InGaZnO₄ in the amorphous state, O atom (bonded to 2 In and 2 Ga; to 1 In and 2 Ga without the defect; 3.28 Å from the defect) at interstitial H (charge +1; as a hydroxyl; nearest metals In at 2.6 Å, In at 2.7 Å, Ga at 3.0 Å, Ga at 3.0 Å and Zn at 3.4 Å)
functional: HSE06 on r2SCAN geometries
remark: such values missed their lab check; a learned potential made the glass
C_Q(¹⁷O): -2.91 MHz